{"formula": "Hf5ZrC2P2", "sg": "Amm2", "xc": "r2SCAN", "volume [Å³ per atom]": 16.0}
{"formula": "Fe3O4", "sg": "Amm2", "case": "Pb substituting for Fe (site 2 of 2), 1 in 18", "xc": "PBEsol", "remark": "doubtful: it relaxed to a cell whose proportions differ from the given one's by over 8%", "density of states within about 0.4 eV of the Fermi level [states/eV per atom]": 0.568, "spin polarisation near the Fermi level [%]": -6.27, "net spin moment of the cell [μB]": 3.875, "largest spin moment on one atom [μB]": 3.518}
{"formula": "Pd2ZnIn2", "case": "film with its surfaces parallel to the (100) planes, about 10 Å thick (on the ordered crystal's own axes), with Tl for the outermost In", "xc": "HISS+SOC", "computed band gap [eV]": 0.00}
{"formula": "Ga6Al2P5Sb3", "sg": "R3m", "case": "neutral Al vacancy (site 2 of 2), 48-atom cell, from the pure elements", "xc": "TM", "remark": "doubtful: it includes the strain energy of another functional's geometry", "formation energy [eV]": 1.28}
{"formula": "Mg2MnIr5B2", "sg": "P4/mbm", "case": "Cu-for-Ir substitution (4-fold site), 1 in 20", "xc": "HSE06", "remark": "not the ground state", "substitution energy [eV]": 1.17}
{"formula": "BaAl2O4", "sg": "Ama2", "xc": "PBEsol", "formation energy [eV per atom]": -3.13, "experiment": "BaAl2O4 (P63): formation enthalpy -2327.6 kJ/mol (298 K)"}
{"formula": "SrCaSn(110)", "sg": "F-43m", "case": "8.2 Å film", "xc": "WC", "electron affinity [eV]": 3.21}
{"formula": "GaSb", "case": "vanadium-for-Ga substitution, 1 in 16", "xc": "PBEsol+DMFT", "largest lasting moment of a d shell in the paramagnet [μB]": 2.674, "largest instantaneous moment of a d shell [μB]": 2.975}
{"formula": "AuSnInSe3", "sg": "Cmcm", "xc": "PBEsol", "volume [Å³ per atom]": 24.9}
{"formula": "Sr2TaNb4O9", "sg": "P4/mmm", "case": "C-for-O substitution (next to 2 Ta), 1 in 18", "xc": "PBEsol", "density of states within about 0.4 eV of the Fermi level [states/eV per atom]": 0.205}
{"formula": "NbNi2(110)", "sg": "Cmcm", "case": "7.7 Å film", "xc": "MACE-MPA-0 (machine-learned potential)", "surface energy [J/m²]": 2.32}
{"formula": "La2Pt3AgSi4", "sg": "P-4m2", "case": "neutral Si vacancy (site 2 of 3), 40-atom cell", "xc": "HSE06", "density of states within about 0.4 eV of the Fermi level [states/eV per atom]": 0.374}
{"formula": "Rb2PdO2(010)", "sg": "Immm", "case": "9.2 Å film", "xc": "MS0", "ionization energy [eV]": 2.83}
{"formula": "AgZrPO5", "sg": "C2/c", "case": "Ge-for-P substitution, 1 in 4", "xc": "HSE06", "substitution energy [eV]": 4.43}
{"formula": "FrK2As(110)", "sg": "Fm-3m", "case": "8.8 Å film", "xc": "HSE06", "electron affinity [eV]": 2.35}
{"formula": "MoPd7(100)", "sg": "I4/mmm", "case": "7.8 Å film", "xc": "MEAM (force field)", "surface energy [J/m²]": 1.81}
{"formula": "Ti2Nb2C3N(11-20)", "sg": "R-3m", "case": "7.7 Å film", "xc": "HSE06", "density of states within about 0.2 eV of the Fermi level [states/eV per atom]": 0.246}
{"formula": "A15 Mo3Ge", "sg": "Pm-3n", "case": "Fe substituting for Ge, 1 in 8", "xc": "OFR2", "density of states within about 0.4 eV of the Fermi level [states/eV per atom]": 0.545, "spin polarisation near the Fermi level [%]": -9.61, "largest spin moment on one atom [μB]": 2.446}
{"formula": "TaW2Mo", "sg": "Pmmm", "case": "neutral W vacancy (next to 4 Mo and 4 W), 32-atom cell, from the pure elements", "xc": "PET-OMat-S (machine-learned potential)", "formation energy [eV]": 4.47}
{"formula": "wolframite-type ScTaO4(110)", "sg": "P2/c", "case": "11.0 Å film", "xc": "MS2", "remark": "doubtful: it includes the strain energy of another functional's geometry", "surface energy [J/m²]": 1.62}
{"formula": "CaRhSi", "sg": "P4/nmm", "case": "(100) surface, 4.1 Å film", "xc": "rev-vdW-DF2", "work function [eV]": 3.28}
{"formula": "B4P3N", "sg": "Imm2", "xc": "rev-vdW-DF2", "remark": "doubtful: the gap is so narrow that the bands may be inverted", "hole mass (harmonic mean over directions) [m_e]": 0.322}
{"formula": "YSc3As4", "sg": "Cmmm", "xc": "HSE06", "computed band gap [eV]": 0.00}
{"formula": "HfTiS2Se2", "sg": "C2/m", "case": "freestanding sheet, 4 layers", "xc": "SCAN+rVV10", "ionization energy [eV]": 5.82}